DFT (r2SCAN) predicts that tetragonal LaAgN (space group No. 129) has an enthalpy of formation of -0.94 eV atom⁻¹.
DD-r2SCANH gives rhombohedral BaSnF6 (space group No. 166) a calculated lowest direct bandgap of 11.02 eV.